Task: estimate the ωB97X-D3(BJ) result for an intermediate of the gas-phase ligand exchange Ga(CH3)3 + Al(N(CH3)2)3 → Ga(N(CH3)2)(CH3)2 + Al(N(CH3)2)2(CH3) (singlet, with both the old and the new bonds).
Answer: Al–C distance (bond formed in the reaction) 2.11 Å and bond order (Mayer) of the Al–C bond formed on going from reactants to products 0.71

Q: What does r²SCAN-D4/SMD//B3LYP-D4 give for the H2F3⁻-induced splitting of the Si–N bond of the water-solvated silicon nitride cluster Si(NHSiH3)2(NH2)-NHSiH3 (explicit solvation by 3 further H2O, 1 mol dm⁻³ etchant, by an associative mechanism) (remark: this method missed its lab check; the change with temperature is unreliable; probably overstates the barrier, as another protonated group would leave first; ωB97M-V's Si-N barriers are far below those from measured etch rates)?
A: The log10 of the Eyring rate constant per bond (s⁻¹) at 80 °C and 1 M etchant is 7.3.

Q: What does B3LYP-D4/C-PCM give for the aqueous cleavage of the In-Sb bond of In(OH)2(H2O)-SbH2 (a cluster model of InSb) by HBr (3 further explicit waters, etchant at 1 mol/L, its parts already together, a path on which the metal first binds the new group) (remark: this method missed its lab check; the metal has fewer neighbors than in many solids, so may react far more easily than its film; the metal may hold too few waters; ωB97M-V's barriers on metals are below measured ones)?
A: The free energy rise between the two structures that determine the ωB97M-V barrier (25 °C) is 136.1 kJ mol⁻¹.

Task: estimate the G0W0@ωB97X-D3(BJ)//ωB97X-D3(BJ) result for gaseous Te(OiPr)2 (name: diisopropoxotellurium).
Answer: vertical ionization energy from occupied level 1 (counted from the HOMO, degenerate levels as one) 8.0 eV

Q: What does PBEsol on r²SCAN geometries give for interstitial Na in Ta2N (P-31m) (remark: not checked against measurements)?
A: The solution energy of Na relative to bulk Na is 8.73 eV.

Task: estimate the r²SCAN+rVV10//rev-vdW-DF2 result for the reaction 3 MoBr4(g) + 5 SiH3CH3(g) → Mo3Si(s) + 4 SiHBr3(g) + 11/2 H2(g) + 5 CH3(g) (remark: this method missed its lab check, putting depositions too far uphill).
Answer: reaction energy from total electronic energies 2.95 eV, free energy change of the reaction at 200 °C, 1 bar of each gas -1.20 eV, free energy change of the reaction at 300 °C, 1 bar of each gas -1.92 eV and free energy change of the reaction at 400 °C, 1 bar of each gas -2.64 eV

Task: estimate the B3LYP-D4/C-PCM result for the third saddle point in the aqueous-phase reaction of F⁻ with the Si-O bond of Si(OSiH3)F2-OSiH3 (SiO2 cluster model) (4 further explicit waters, etchant at 1 mol/L, associative path; at this point: 3 H transfers).
Answer: r(Si–O_leaving) 1.799 Å and imaginary frequency magnitude 766 cm-1

Task: estimate the ωB97X-D3(BJ) result for the reaction Al(CH3)3(g) + Si2Cl6(g) → Al(SiCl3)(CH3)2(g) + SiCl3CH3(g).
Answer: Δ‡S at 298 K and 1 bar (singlet PES, referenced to separated reactants) -204.1 J/(mol K) and ΔZPVE from the separated reactants to the singlet TS 9.0 kJ mol⁻¹

Task: estimate the r2SCAN result for oxygen vacancy (V_O) close to the interface between amorphous La2O3 and amorphous SiO2 (layer: amorphous SiO2, distance from interface 2: 4.6 Å, bonded atoms: 2 Si) (remark: one site in one model; shallow levels aren't counted; the defect moves or rebonds away from this site).
Answer: q(EF = E_VBM), a-La2O3 2 e and equilibrium charge state at EF = EC in a-La2O3 0.00 e

Task: estimate the r2SCAN result for an O atom (bonded to 3 In; 3.78 Å from the defect) at interstitial H (charge -1; as a hydroxyl; nearest metals In at 2.6 Å, In at 2.8 Å, In at 2.8 Å, In at 2.8 Å and In at 2.8 Å) in In-Zn-O in the amorphous phase (In:Zn at. ratio 5:1) (remark: not checked against measurements; a learned potential made the glass; it may ionize in a larger cell; metals trap two of the electrons, and in HSE06 such forms are almost never as stable as charge +1; includes a lasting rearrangement of the glass; without the cell's charged background, about 0.2 eV higher per unit of positive charge; with the core hole its sign may differ).
Answer: initial-state contribution to the O 1s binding energy shift from the average over O atoms in the defect-free film -0.23 eV and initial-state O 1s core-level shift (CLS) from the same atom's binding energy in the pristine structure -0.01 eV

Q: What does rev-vdW-DF2 give for the band of the Hf-Cl stretch of Cl bonded to Hf (one mode per cell) at the reacting site after the step HfCl3* → HfCl2* + Cl* (earlier: HfCl4 dissociates at its bond to Cl) on bare (-111) surface of monoclinic HfO2 (cell area 1.3 nm²) (remark: the product may have lower forms)?
A: The bond length averaged over the stretching bonds is 2.339 Å.

Q: What does LC-ωPBE-D3(BJ)/SMD//B3LYP-D4 give for the aqueous cleavage of the Nb-O bond of NbO(OH)2-ONbO(OH)2 (a cluster model of Nb2O5) by water (3 further explicit waters, in pure water, hydrolysis) (remark: this method missed its lab check; the change with temperature is unreliable; the metal has fewer neighbors than in many solids, so may react far more easily than its film; the metal may hold too few waters; ωB97M-V's barriers on metals are below measured ones; forms with a further bridge, which can be much lower, were left out)?
A: The common logarithm of the transition-state theory (TST) rate per bond per second in pure water at 80 °C is 6.9 and the common logarithm of the transition-state theory (TST) rate per bond per second in pure water at 160 °C is 7.8.